First-principles data

Crystal; Space group; Case; Method; Cell length a [Å]; c [Å]; ρ_calc [g/cm^3]; Average nearest-neighbour interatomic distance [Å]
Si4Ge2CSn; P3m1; 31% unlike-species pairs, P3m1 ordering; GGA-PBEsol; 3.774; 12.75; 4.099; 2.290